First-principles data

With HSE06 on r2SCAN+rVV10 geometries, we obtain for a substrate-free ZrO2 film with a thickness of 6 cation layers, cut parallel to the (001) plane of the polar Pca21 crystal (polar axis c, with 1 × (Cl⁻ added on the positive face and H⁺ added on the negative face) per 27 Å² cell) (remark: not checked against measurements; sensitive to the arrangement of H; the k-mesh can miss a band edge) an ionisation energy of the positively polarised face of 7.53 eV, an ionisation potential at the negatively polarised face of 7.20 eV, a depth of the conduction band minimum below the vacuum level of the positive polar face of 3.06 eV, a P− surface electron affinity of 2.73 eV and a theoretical energy band gap (counting any surface states) of 4.47 eV. With one-shot HSE06 on r2SCAN+rVV10 orbitals and geometries, we obtain for a free-standing (111) film of 3 cation layers cut from monoclinic (P21/c) HfO2 (with 4 H2O taken up on each face per 49 Å² cell) (remark: not checked against measurements; sensitive to the arrangement of H; the k-mesh can miss a band edge) an average ionization potential of the two surfaces of 7.08 eV, a χ (mean of both faces) of 0.92 eV and a theoretical energy band gap (counting any surface states) of 6.17 eV. With one-shot HSE06 on r2SCAN+rVV10 orbitals and geometries, we obtain for a substrate-free Hf0.5Zr0.5O2 film with a thickness of 6 cation layers, cut parallel to the (100) plane of the polar Pca21 crystal (polar axis c, Hf and Zr in alternate planes, with 1 × (3 O replaced by 2 N) on each face per 26 Å² cell) (remark: not checked against measurements; the k-mesh can miss a band edge) an ionisation energy of the positively polarised face of 6.87 eV, an ionisation potential at the negatively polarised face of 7.13 eV, a depth of the conduction band minimum below the vacuum level of the positive polar face of 2.91 eV, a P− surface electron affinity of 3.17 eV and a theoretical energy band gap (counting any surface states) of 3.96 eV.